Calculated properties

crystal  symmetry  system  theory  remark  result
ordered Ga0.6Al0.4Sb  C2  (100) facet, 19.4-Å-thick slab  rev-vdW-DF2  doubtful: it includes the strain energy of another functional's geometry  surface energy 0.79 J/m²
CuScOS  P4/nmm  (100) facet, 7.2-Å-thick slab  HSE06  doubtful: the cells may differ in a second way, such as a distortion that only some of them made, so their differences needn't come from the stated change  calculated smallest direct gap 2.620 eV
ilmenite-type calcium tin oxide  -  Sc_Sn, doped with 25% scandium  PBEsol  -  net spin moment of the cell 1 μB; largest spin moment on one atom 0.158 μB
PtCoFe  Cmcm  -  r2SCAN  -  volume 12.9 Å³ per atom
Zr8CN2  C2/m  (001) facet, 14.6-Å-thick slab  vdW-DF2  -  density of states within about 0.2 eV of the Fermi level 0.940 states/eV per atom
GaV8C4  P-1  Vac_C× (site 1 of 2), 26 atoms per supercell, pure elements as reference  MACE-MPA-0 (machine-learned potential)  -  formation energy 2.13 eV
Ag2Ba2SeTeF2  P4mm  S_Se, 1 out of 4  r2SCAN  -  lattice constant a 4.435 Å; lattice constant c 9.609 Å; mean distance from the doped site to its 4 nearest neighbours 2.721 Å; change in volume per atom -0.673 %
Ni3In  Pm-3m  (311) surface, 6.7 Å film  r2SCAN  doubtful  work function 4.40 eV